First-principles data

DFT-HSE06 run on Cs2CoTlH6 (Fm-3m) finished: calculated least direct gap = 2.98 eV
DFT-PBE run on SnSi3Te6 (R-3m, no. 166) finished: calculated least direct gap = 1.02 eV